DFT results

Calculations on CuGa₃P₂Te₂ in P4̄m2 with TASK (remark: doubtful) yield an electron effective mass of 0.26 mₑ.

Calculations on RbCdAsF₆ in P312 with DFT-PBEsol (remark: doubtful) yield an electron effective mass of 3.80 mₑ.

With r2SCAN+D3(BJ)-ATM, we obtain for Ba₂La₂O₂Se₃ in C2/m an electron effective mass of 0.67 mₑ.

Calculations on SrHfF6 in Fm-3m with mBEEF yield an electron effective mass of 0.68 mₑ.

Calculations on In₄AlSbP₄ in Imm2 with DFT-PBEsol yield an electron effective mass of 0.06 mₑ.

Calculations on ordered In₀.₈Al₀.₂Sb in R3m with hybrid DFT (HSE06) yield an electron effective mass of 0.03 mₑ.

Calculations on NaGeP in P3m1 with vdW-DF3-opt1 yield an electron effective mass of 0.25 mₑ.

With DFT (r2SCAN), we obtain for ZrPbO₄ in I4̄m2 an electron effective mass of 0.54 mₑ.

With DFT-PBEsol, we obtain for Cd₄Se₂STe in Pm (remark: doubtful: the gap is so narrow that the bands may be inverted) an electron effective mass of 0.05 mₑ.

Calculations on CaB₂GeO₆ in R3̄ with DFT (r2SCAN) yield an electron effective mass of 1.31 mₑ.

Calculations on LiCuInAlTe₄ in I4̄ with DFT-PBEsol yield an electron effective mass of 0.14 mₑ.

With DFT-PBEsol, we obtain for CsRbLi4I6 in C2/m an electron effective mass of 0.31 mₑ.

With DFT-PBEsol, we obtain for Mg₂Be₃S₄Se in Imm2 an electron effective mass of 0.44 mₑ.

With DFT-PBEsol, we obtain for ordered Mg₀.₅Hg₀.₅Te in Pmn2₁ an electron effective mass of 0.04 mₑ.

With DFT-PBEsol, we obtain for Cs₂AuH in R3̄m an electron effective mass of 0.35 mₑ.

Calculations on BaInGeH in P3m1 with HISS yield an electron effective mass of 0.26 mₑ.